First-principles data

Within PBE0-D3(BJ) on r2SCAN+rVV10 geometries, the reaction La-O + H2O → La-OH + H-O of one molecule with one La-O bond in amorphous La2Hf2O7 (at the bond with the lowest transition state found) (remark: barely checked against measurements; a learned potential made the glass; probably about 0.2 eV too low, to judge by coupled cluster on molecules; the search is unsure in glasses with a metal; the attacked bond doesn't fully break) is found to have a transition-state energy above the molecule's lowest state beside the bond of 0.10 eV. The reaction Si-H* + ZrCp(NMe2)3 → Si-Zr(C5H5)(NMe2)2* + HNMe2 (ligand exchange on a hydrogen-ended surface) on Si0.5Ge0.5(100)-(2×1) slab whose dimer atoms each carry one H (lateral cell area of 1.22 nm²) was studied in RPBE//r2SCAN+rVV10 (remark: not checked against measurements; a lower path may exist; one random arrangement of the alloy), where its transition-state energy relative to the adsorbed state equals 0.73 eV, its saddle-point energy relative to the separated reactants equals 1.23 eV, its activation energy of the reverse reaction starting from the adsorbed products equals -0.02 eV and its energetic span of the reaction path, desorption included (largest rise from any state to a later one) equals 1.25 eV. Within r2SCAN+rVV10, the reaction O-H* + Y(MeCp)3 → O-Y(MeCp)2* + MeCpH (first ligand exchange) on hydroxylated bixbyite Y2O3(111), with 3.1 bridging OH per nm² (1.94 nm² cell) (remark: this method missed its lab check on barriers; a higher saddle may lie on the way) is found to have a transition-state energy relative to the adsorbed state of 1.11 eV, a saddle-point energy relative to the separated reactants of -0.52 eV and an activation energy of the reverse reaction starting from the adsorbed products of 0.58 eV. Within PBE0-D3(BJ) on r2SCAN+rVV10 geometries, the reaction As-Se + NH3 → As-NH2 + H-Se of one molecule with one As-Se bond in As2Se3 (amorphous) (average of 3 typical bonds) (remark: barely checked against measurements; a learned potential made the glass; probably about 0.2 eV too low, to judge by coupled cluster on molecules; at some sites the attacked bond doesn't fully break; a higher saddle may lie on the way; at some sites a higher saddle may lie on the way; at some sites it includes the molecule's move from another atom, where it may react more easily) is found to have a transition-state energy above the molecule's lowest state beside the bond of 1.49 eV.